DFT results

With PBE0-D3(BJ)//ωB97X-D3(BJ), we obtain for the Al(CF₃)₂⁺ (rearranged structure) + CF₃⁻ ion-pair channel of electron collisions with Al(CF₃)₃ in the gas phase (remark: not checked against measurements) a 0 K thermochemical limit for the reaction of 6.91 eV.
Calculations on a freestanding (111) thin film (t = 0.74 nm) of NiAl (Pm3̄m, no. 221) (9 atomic layers, both faces Al-terminated, with 7.1 F atoms/nm² adsorbed in an ordered layer on the top face) with RPBE on rescaled r2SCAN geometries yield a density of states at the Fermi energy per conductor atom of 0.574 states/(eV atom).
With HSE06+rVV10 on r2SCAN+rVV10 geometries, we obtain for Cd adatom on a free-standing 1H-WS₂ monolayer containing a single top-layer S vacancy (remark: the same calculation in r2SCAN+rVV10 missed its lab check) an E_sheet + E_free atom − E_sheet+atom at the most stable site of 0.40 eV, a transition-state energy for penetration relative to the free atom of 6.36 eV, an energy relative to an adatom on the pristine sheet at its deepest site of -0.17 eV and an energy of the penetration transition state referenced to the adatom on the pristine sheet of 6.58 eV.
With PBEsol, we obtain for the In–vacancy complex (In_B–v_B) in cubic BN (in the lowest form on its migration path) (remark: a rival form or path lies close; not checked against measurements) a lowest principal value of the elastic dipole tensor for q = -3, EF = E_VBM (positive = expansive) of 27.3 eV, an elastic dipole tensor, middle principal component, q = -3, EF at VBM, positive if the defect expands the lattice of 49.8 eV and a largest elastic dipole eigenvalue at charge -3, Fermi energy at the valence-band maximum (positive if the lattice expands) of 55.9 eV.
With PBEsol on r2SCAN geometries, we obtain for the antiphase boundary on (110) in InP (F-43m) (after sliding sideways from the ideal structure, under 3% tensile strain along the plane's normal, counting the work against that constant stress) (remark: not checked against measurements) a fault energy per unit area of 384 mJ/m².
With CCSD(T)//ωB97X-D3(BJ), we obtain for gaseous LuMe2 (name: dimethyllutetium) (remark: not checked against measurements) a first vertical ionization energy of 5.98 eV, an adiabatic IP of 5.96 eV, an electron affinity (vertical) of 1.08 eV, an adiabatic EA of 1.18 eV and an anion VDE of 1.16 eV.
Calculations on a Cl atom (in ClH4HfN2; bonded to Hf; accepting an H bond from N) of the adsorbed product of the step N-HfCl2(NH2)* + NH3 → N-HfCl(NH2)2* + HCl (earlier: HfCl4 binds at N-H and loses Cl as HCl, then NH3 replaces the grafted group's Cl with NH2, releasing HCl) on β-Si3N4(0001) with 6.0 NH2 and 6.0 NH per nm² (coverage 0.67 per nm²) with PBEsol ΔSCF on r2SCAN+rVV10 geometries (remark: not checked against measurements; the product may have lower forms) yield a ΔBE(Cl 2p3/2) vs. Cl bonded to Hf in HfCl₄(g) of -4.39 eV.
With PBE0-D3(BJ)/SMD//B3LYP-D4, we obtain for the attack of HF₂⁻ on Si(OH)₃-OTi(OH)₃ (a cluster representing titanium silicate) that breaks the Si–O bond in water (3 further explicit waters, etchant at 1 mol/L, associative path) (remark: this method missed its lab check; the metal has fewer neighbors than in many solids, so may react far more easily than its film; the metal may hold too few waters; forms with a further bridge, which can be much lower, were left out) a largest free energy barrier at 25 °C measured from the reactants or any preceding minimum of 54.0 kJ/mol and a common logarithm of the transition-state theory (TST) rate per bond per second in 1 molar etchant at 25 °C of 3.3.